DFT results

interstitial H at the (11-22) twin boundary in TaN with the WC structure (one impurity atom per 0.84 nm²) was studied in DFT-r2SCAN (remark: not checked against measurements; the host has moments that may be an artifact), where its Rice-Wang change in work of separation per solute atom, solute at its most stable site on either fracture surface (negative if embrittling) equals -0.64 eV, its W_sep(segregated) − W_sep(clean), solute at the lowest-energy site on either fracture surface equals -0.12 J/m2 and its FS segregation energy of the solute from an interstitial site in bulk TaN, minimum-energy site on either fracture surface (negative = bound) equals -2.15 eV.
H_O (one H on an O site) in amorphous Ga-Sn-Zn oxide with Ga:Sn:Zn = 1:2:4 (per-site values, averaged) was studied in HISS + transition-state theory with r2SCAN prefactors (remark: a learned potential made the glass; not checked against measurements), where its log₁₀ Γ (Γ in s⁻¹), minimum-barrier hop from metal-bonded H to hydroxyl, charge +1, T = 100 °C equals -7.0, its log₁₀ Γ (Γ in s⁻¹), minimum-barrier hop from metal-bonded H to hydroxyl, charge +1, T = 250 °C equals -1.2 and its log₁₀ Γ (Γ in s⁻¹), minimum-barrier hop from metal-bonded H to hydroxyl, charge +1, T = 400 °C equals 2.1.
The (V(C) + V(C)) complex in carbon (space group Fd-3m) (charge -1, spin 1/2, about Cs symmetry, nucleus: C with 4 C at 1.54 to 1.55 Å, 2.46 Å from the atom with the most spin, mean of 2 alike) was studied in r2SCAN on HSE06 geometries (remark: may be spin-contaminated; in a test radical the isotropic part was over 25% off the all-electron value), where its ¹³C Fermi contact term a equals 29.0 MHz and its anisotropic ¹³C HFC A_aniso (A∥ = A_iso + 2A_aniso) equals 3.54 MHz.
oxygen vacancy near the a-La2O3/a-SiO2 interface (2.2 Å from interface 2 in a-La2O3, coordinated by 4 La) was studied in TASK (remark: one site in one model; a nearby site is lower; a lower state of another sort isn't counted; the same calculation in HSE06 missed its lab check), where its thermodynamic charge-state transition energy (+1/0) measured from the valence band top of amorphous La2O3 equals 3.44 eV.
Within DFT-HSE06, the (O(i) + Al(Zn)) complex in IGZO (space group P2/m) (cation-ordered structure, total magnetic moment 0 μB for q = +1 and 1 μB for q = 0, metastable configuration at q = +1) (remark: a lower electronic state was found; one charge is never the lowest (negative U); one vibration describes it poorly; from an extrapolated curve; such barriers missed their lab check, and real ones can be far lower) is found to have a classical barrier for electron capture at charge state +1 (configuration-coordinate diagram) of 0.55 eV, a Marcus barrier for electron capture in charge state +1 of 0.39 eV and a Marcus barrier for hole capture in charge state 0 of 0.12 eV.
Within LDA on r2SCAN+rVV10 geometries, a (0001) slab in vacuum with 7 cation layers cleaved from bulk wurtzite AlN (space group P6_3mc) (2×2 slab, 3 OH⁻ on the positive face and 3 H⁺ on the negative face, 1 La on the Al sublattice per 33 Å² cell, in the outermost cation layer next to the OH⁻-covered face) (remark: not checked against measurements; includes a lasting rearrangement of the host) is found to have a solution energy (taking up rock-salt LaN and giving off wurtzite AlN) of -1.486 eV per La.
Within DFT-r2SCAN, the recoil ejection of H2O from the surface of α-cristobalite SiO2(101) with 4.9 ≡Si–OH per nm² and 1.2 added HCl per nm² (whole H2O group kicked along the outward surface normal, 1 O–Si bond to the surface, group's O atom 1.40 Å below the topmost atom, 1.63 nm² cell, 0 K) (remark: not checked against measurements) is found to have an energy required to fully detach neutral H2O without re-optimisation of either fragment of 6.22 eV.
Within DFT-HSE06, Fe(Y) in cubic yttrium oxide (space group Ia-3) (charge -1, spin 2, on the Y site with 6 O at a mean 2.28 Å, about Ci symmetry, nucleus: Fe with 6 O at 2.22 to 2.31 Å, part of the defect and with the most spin) (remark: transition-metal guests' couplings missed their lab check; the orbital term is left out, and may be large) is found to have a principal component of the ⁵⁷Fe hyperfine tensor (smallest in absolute value) of -13.5 MHz, a ⁵⁷Fe hyperfine principal value of intermediate magnitude of -21.2 MHz, a largest-magnitude principal value of the ⁵⁷Fe hyperfine tensor of -33.6 MHz and a core polarisation contribution to the ⁵⁷Fe Fermi contact coupling of -32.0 MHz.
Within DFT-r2SCAN, the (Sn(Hf) + C(O)) complex in m-hafnium oxide (O site with 4 Hf ligands, mean bond length 2.20 Å, net spin moment 2 μB when the charge is 0 and 1 μB when it is -1, metastable geometry at charge 0) (remark: one charge is never the lowest (negative U)) is found to have a total mass-weighted distortion ΔQ (0/-1) of 2.51 amu^½ Å and a max. atomic displacement, 0/-1 of 0.10 Å.
A Si atom (bonded to 3 O at 1.63 to 1.65 Å and 1 Si at 2.43 Å; 1.4 Å from the defect's centre; 7.1 Å into the amorphous SiO2 from the interface) at an O vacancy (charge 0; 7.6 Å into the amorphous SiO2 from the interface) in a stack of amorphous SiO2 on monolayer MoS2 was studied in HSE06 ΔSCF on HSE06+D3(BJ) geometries (remark: atoms' shifts narrowly missed their lab check; one small model of the interface; the frozen core made Si's shifts 12% too large in test molecules), where its silicon 2p binding energy minus its average over the interior of the amorphous SiO2 lacking the defect equals -0.66 eV.
The band of the skeletal bend at C bonded to Ni, O and Rh (mixed with the antisymmetric Ni-C stretch of C bonded to Ni, O and Rh; the lower in wavenumber of 2 such; one mode per cell) at the reacting site after the step Ni(CO)4 → Ni(CO)3* + CO* on bare rhodium (111) substrate (A_cell = 1.0 nm²) was studied in rev-vdW-DF2 (remark: such values missed their lab check in r2SCAN+rVV10; the product may have lower forms), where its harmonic vibrational wavenumber ν̃ equals 300 cm-1.
An O atom (bonded to 3 In and 1 Ga; 2.94 Å from the defect) at an O vacancy holding one H (charge +1; as H on metal; the missing O was bonded to 4 In; nearest metals In at 2.0 Å, In at 2.2 Å, In at 2.4 Å, In at 2.6 Å and In at 3.3 Å) in non-crystalline In-Ga oxide of metal composition In:Ga = 3:1 was studied in HSE06 on r2SCAN geometries (remark: such values missed their lab check; a learned potential made the glass), where its ¹⁷O quadrupolar coupling constant C_Q equals -0.77 MHz.